DFT results

PBE0-D3(BJ) run on gaseous BMe2(OH) finished: μ = 1.38 D, highest occupied molecular orbital (HOMO) energy = -8.43 eV, computed ΔE_HOMO-LUMO = 8.13 eV, zero-point vibrational energy = 242.4 kJ/mol, standard-state entropy at 298 K = 312 J/(mol K), harmonic vibrational frequency of the most intense IR band = 1356 cm-1
ωB97M-V without VV10//ωB97X-D3(BJ) run on gaseous Mg(NCO)2, name: bis(isocyanato)magnesium finished: dipole moment μ = 0.00 D
ωB97M-V without VV10//ωB97X-D3(BJ) run on gaseous TeH(CF3), name: hydrido(trifluoromethyl)tellurium finished: dipole moment μ = 1.81 D
PBE0-D3(BJ) run on gaseous [MgF2]2 finished: μ = 0.03 D, highest occupied molecular orbital (HOMO) energy = -9.97 eV, computed ΔE_HOMO-LUMO = 8.09 eV, zero-point vibrational energy = 26.3 kJ/mol, standard-state entropy at 298 K = 354 J/(mol K), harmonic vibrational frequency of the most intense IR band = 770 cm-1
PBE0-D3(BJ) run on gaseous AuBr finished: μ = 3.37 D, highest occupied molecular orbital (HOMO) energy = -7.66 eV, computed ΔE_HOMO-LUMO = 3.94 eV, zero-point vibrational energy = 1.5 kJ/mol, standard-state entropy at 298 K = 263 J/(mol K), harmonic vibrational frequency of the most intense IR band = 256 cm-1
scalar-relativistic r²SCAN run on isolated neutral He–Mg diatomic system, lowest state identified, negative values mean the magnesium end is negative finished: μ(R = 3.25 Å) = -0.31 D
rev-vdW-DF2 run on gaseous Zr(C9H16NO2)2(NEt2)2 (C9H16NO2 has SMILES COCCCN=C(C)C=C(C)[O-]), from the crystal with space group C2/c, 2 formula units per primitive cell finished: μ = 3.20 D, average Zr-O bond distance = 2.097 angstrom, average Zr-N bond distance = 2.243 angstrom
PBE0-D3(BJ) run on gaseous Cu(triaz), triaz: 1,3-diisopropyltriazenido finished: μ = 1.75 D, highest occupied molecular orbital (HOMO) energy = -5.66 eV, computed ΔE_HOMO-LUMO = 3.85 eV, zero-point vibrational energy = 533.8 kJ/mol, standard-state entropy at 298 K = 468 J/(mol K), harmonic vibrational frequency of the most intense IR band = 1436 cm-1
rev-vdW-DF2 run on gaseous Hf(thd)3(NO3), from the crystal with space group P-1, 2 formula units per primitive cell, an ordered model of a disordered crystal finished: μ = 4.98 D, average Hf-O bond distance = 2.179 angstrom
PBE0-D3(BJ) run on gaseous GaH2Et finished: μ = 0.79 D, highest occupied molecular orbital (HOMO) energy = -7.52 eV, computed ΔE_HOMO-LUMO = 6.13 eV, zero-point vibrational energy = 203.1 kJ/mol, standard-state entropy at 298 K = 313 J/(mol K), harmonic vibrational frequency of the most intense IR band = 1953 cm-1
scalar-relativistic r²SCAN run on isolated neutral Ge–Sb diatomic system, lowest state identified, negative values mean the antimony end is negative finished: μ(R = 0.3 Å) = -0.94 D, μ(R = 0.35 Å) = -1.00 D, μ(R = 0.4 Å) = -1.02 D, μ(R = 0.45 Å) = -1.54 D, μ(R = 0.5 Å) = -1.25 D, μ(R = 0.6 Å) = -2.31 D
rev-vdW-DF2 run on gaseous Ga(CH2tBu)2(acac) (CH2tBu has SMILES CC(C)(C)[CH2-]), from the crystal with space group P-1, 2 formula units per primitive cell, hypothetical packing copied from the In analogue finished: μ = 3.03 D, average Ga-O bond distance = 1.982 angstrom, average Ga-C bond distance = 1.983 angstrom
PBE0-D3(BJ) run on gaseous GeCl2(PMe3) finished: μ = 6.81 D, highest occupied molecular orbital (HOMO) energy = -6.55 eV, computed ΔE_HOMO-LUMO = 5.73 eV, zero-point vibrational energy = 306.7 kJ/mol, standard-state entropy at 298 K = 455 J/(mol K), harmonic vibrational frequency of the most intense IR band = 976 cm-1
ωB97M-V without VV10//ωB97X-D3(BJ) run on gaseous Si2Cl6, name: hexachlorodisilane (HCDS) finished: dipole moment μ = 0.00 D
scalar-relativistic r²SCAN run on isolated neutral Zn–Zr diatomic system, lowest state identified, negative values mean the zirconium end is negative finished: μ(R = 0.7 Å) = 4.20 D, μ(R = 0.8 Å) = 4.65 D, μ(R = 0.9 Å) = 5.05 D, μ(R = 1 Å) = 5.30 D, μ(R = 1.1 Å) = 5.37 D, μ(R = 1.2 Å) = 5.29 D
ωB97X-V run on gaseous Mo(CH2CHCH2)(SiH3)(CO)2 finished: μ = 3.45 D
ωB97X-D3(BJ) run on gaseous RuH(OSi(OSiH3)3)(chd)(CO)2, chd: 1,3-cyclohexadiene finished: μ = 6.16 D
ωB97M-V without VV10//ωB97X-D3(BJ) run on gaseous In(SH)3, name: tris(sulfanyl)indium finished: dipole moment μ = 0.03 D
scalar-relativistic r²SCAN run on isolated neutral O–I diatomic system, lowest state identified, negative values mean the iodine end is negative finished: μ(R = 0.5 Å) = 2.39 D, μ(R = 0.6 Å) = 1.36 D, μ(R = 0.7 Å) = -3.33 D, μ(R = 0.8 Å) = -3.18 D, μ(R = 0.9 Å) = -2.49 D, μ(R = 1 Å) = -1.45 D
ωB97M-V without VV10//ωB97X-D3(BJ) run on gaseous SiF2(NEtMe), name: (ethylmethylamido)difluorosilicon finished: dipole moment μ = 2.89 D
scalar-relativistic r²SCAN run on isolated neutral Li–Ba diatomic system, lowest state identified, negative values mean the barium end is negative finished: μ(R = 0.35 Å) = 1.76 D, μ(R = 0.4 Å) = 2.09 D, μ(R = 0.45 Å) = 4.26 D, μ(R = 0.5 Å) = -0.12 D, μ(R = 0.6 Å) = -0.69 D, μ(R = 0.7 Å) = -0.05 D
ωB97M-V without VV10//ωB97X-D3(BJ) run on gaseous AsH2(NH2), name: aminoarsine finished: dipole moment μ = 1.17 D
PBE0-D3(BJ) run on gaseous PF2 finished: μ = 0.95 D, highest occupied molecular orbital (HOMO) energy = -6.46 eV, computed ΔE_HOMO-LUMO = 3.99 eV, zero-point vibrational energy = 12.4 kJ/mol, standard-state entropy at 298 K = 263 J/(mol K), harmonic vibrational frequency of the most intense IR band = 846 cm-1
scalar-relativistic r²SCAN run on isolated neutral Cr–Ge diatomic system, lowest state identified, negative values mean the germanium end is negative finished: μ(R = 2 Å) = -2.63 D, μ(R = 2.2 Å) = -2.68 D
ωB97X-D3(BJ) run on gaseous Si(CH3)3(OSi(NH2)3) finished: μ = 0.87 D
ωB97M-V without VV10//ωB97X-D3(BJ) run on gaseous Al(NEtMe2), name: (ethyldimethylamine)aluminium finished: dipole moment μ = 4.95 D
rev-vdW-DF2 run on gaseous Bi(C7H14NS2)3 (C7H14NS2 has SMILES CCCCN(CC)C(=S)[S-]), from the crystal with space group P-1, 2 formula units per primitive cell finished: μ = 4.59 D, average Bi-S bond distance = 2.820 angstrom
PBE0-D3(BJ) run on gaseous HfCl3(OPh) finished: μ = 2.55 D, highest occupied molecular orbital (HOMO) energy = -7.20 eV, computed ΔE_HOMO-LUMO = 5.66 eV, zero-point vibrational energy = 258.2 kJ/mol, standard-state entropy at 298 K = 496 J/(mol K), harmonic vibrational frequency of the most intense IR band = 1320 cm-1
ωB97M-V without VV10//ωB97X-D3(BJ) run on gaseous BH(OH2), name: aquahydridoboron (remark: a structure keeps a stray imaginary mode) finished: dipole moment μ = 5.72 D
scalar-relativistic r²SCAN run on isolated neutral Zn–Kr diatomic system, lowest state identified, negative values mean the krypton end is negative finished: μ(R = 2 Å) = 4.04 D, μ(R = 2.2 Å) = 3.31 D, μ(R = 2.4 Å) = 2.58 D, μ(R = 2.6 Å) = 1.93 D, μ(R = 2.8 Å) = 1.39 D, μ(R = 3 Å) = 0.97 D
ωB97M-V without VV10//ωB97X-D3(BJ) run on gaseous NbF4(NHMe), name: tetrafluoro(methylamido)niobium finished: dipole moment μ = 3.10 D
scalar-relativistic r²SCAN run on an isolated pair of neutral Rh and La atoms, lowest electronic state found, positive if the La end is positive finished: μ(R = 0.8 Å) = 1.67 D, μ(R = 0.9 Å) = -2.29 D, μ(R = 1 Å) = 1.37 D, μ(R = 1.1 Å) = 3.58 D, μ(R = 1.2 Å) = 4.55 D, μ(R = 1.3 Å) = 4.85 D